Simulation summary

## single Zn atom adsorbed at an A-type, square-microfaceted step of Al(111)
r2SCAN+rVV10 results
remark: this method missed its lab check on barriers
upper-terrace diffusion barrier (hopping): 0.042 eV
ledge diffusion barrier, hopping at the foot of the step: 0.389 eV
step-descent barrier by hopping, from the upper step edge: 0.154 eV
ES barrier for descent by hopping, E_saddle(step) − E_saddle(terrace): 0.077 eV
activation energy for step descent via the exchange mechanism, starting at the upper edge: 0.011 eV
Schwoebel barrier for exchange at the step edge (descent saddle less terrace saddle): -0.066 eV

## single Ir atom adsorbed at an A-type, square-microfaceted step of Au(111)
r2SCAN+rVV10 results
remark: this method missed its lab check on barriers; the adatom is metastable, as it's lower once it enters or rearranges the surface
upper-terrace diffusion barrier (hopping): 0.189 eV
ledge diffusion barrier, hopping at the foot of the step: 0.858 eV
step-descent barrier by hopping, from the upper step edge: 0.603 eV
ES barrier for descent by hopping, E_saddle(step) − E_saddle(terrace): 0.253 eV
activation energy for step descent via the exchange mechanism, starting at the upper edge: 0.007 eV
Schwoebel barrier for exchange at the step edge (descent saddle less terrace saddle): -0.343 eV